Calculated properties

Calculations on the bond scission CH₃CH₂I(a) → CH₃CHI(a) + H(a) on Mo(110) with an ethylbenzene adlayer of 1.7 molecules/nm² (1.75 nm² cell, PhEt: ethylbenzene) with harmonic transition-state theory on optB88-vdW//rev-vdW-DF2 (remark: the same calculation in rev-vdW-DF2 missed its lab check on clean surfaces' barriers; the barrier may be far too high, as the path may not begin at the reactant's lowest pose; the layer rearranges into a higher form than its reference, and a lower one may exist; the search may have missed a lower arrangement of the layer; the path may rise further; any barrier to entering the layer is left out; only an estimate, as no saddle converged; further bonds break past the saddle) yield a log10(reaction probability per collision from the gas) at 300 °C, site blocking by the layer ignored of -6.2.
Calculations on an O atom (of a hydroxyl; neighbours Ga at 1.87 Å (which has 4 O), In at 2.19 Å (6 O); H at 0.989 Å; 0.99 Å from the defect) at interstitial H (charge -1; as a hydroxyl; nearest metals Ga at 2.5 Å, In at 2.7 Å, In at 2.8 Å, In at 3.0 Å and Ga at 3.0 Å) in amorphous In-Ga-Zn oxide (In:Ga:Zn = 2:3:1) with r2SCAN (remark: such values missed their lab check; a learned potential made the glass; it may ionize in a larger cell; metals trap two of the electrons, and in HSE06 such forms are almost never as stable as charge +1) yield a ¹⁷O quadrupole coupling C_Q (eQV_zz/h) of -5.31 MHz and a η_Q of 0.88.
Calculations on an O atom (neighbours Ga at 1.82 Å (which has 5 O), In at 2.09 Å (5 O), In at 2.31 Å (6 O); 2.55 Å from the defect) at interstitial H (charge -1; as H on metal; nearest metals Ga at 1.7 Å, In at 1.9 Å, Ga at 3.0 Å, In at 3.2 Å and In at 3.4 Å) in amorphous indium gallium oxide with an atomic In:Ga ratio of 2:1 with HSE06 on r2SCAN geometries (remark: such values missed their lab check; a learned potential made the glass; the structure isn't a minimum in HSE06; usually not the lowest form at this charge) yield a ¹⁷O quadrupole coupling C_Q (eQV_zz/h) of 5.45 MHz and a η_Q of 0.31.
Calculations on 3C-SiC (F-43m) with Pb on 1.56% of the C sites (7.6×10²⁰ cm⁻³) (periodic array of neutral dopants, at the undoped r2SCAN lattice, no spin-orbit coupling) with HSE06 on r2SCAN geometries (remark: not checked against measurements) yield a doped-to-undoped conduction band velocity ratio at the filling level for one electron per dopant, corrected for supercell band folding of 1.01, a spectral weight of the unfolded conduction band at the level corresponding to one electron per dopant of 89 %, a site-projected CB weight on Pb (at the filling level for 1 electron/dopant) of 3.2 % and a fraction of the conduction band on the replaced host atom prior to doping, at the filling level for one electron per dopant of 0.4 %.